formula & space group & method & DOS near E$_F$ (about ±0.2 eV) [states/eV per atom] \\
\hline
PbMoSe$_3$Te & Pm & SOGGA11 & 0.588 \\
TiV$_2$Cr & Fm$\bar{3}$m & r²SCAN+SOC & 1.606 \\